Q: What does r²SCAN give for SrCuF4 (No. 62)?
A: The formation enthalpy is -3.03 eV per atom.